* Si(110), with one H on each top Si atom, then modified (H replaced by F: 9.6 per nm²), recoil ejection of F from the surface, kick along the outward normal to the F atom, which has 1 F-Si bond to the surface and lies 0.05 Å below the highest atom, 1.25 nm² cell at 0 K: r²SCAN molecular dynamics (remark: not checked against measurements) estimated final outward KE of ejected F following a recoil of 7.238 eV 0.12 eV, estimated final outward KE of ejected F following a recoil of 8.197 eV 1.45 eV
* initially clean W(110) surface with F at a coverage of 21.2 × 10¹⁴ cm⁻², recoil ejection of F from the surface, T = 0 K, cell area A = 0.85 nm², outward recoil ⊥ surface, outermost F bound to 1 surface W: r²SCAN molecular dynamics (remark: not checked against measurements) estimated final outward KE of ejected F following a recoil of 6.779 eV 0.22 eV, estimated final outward KE of ejected F following a recoil of 9.238 eV 2.73 eV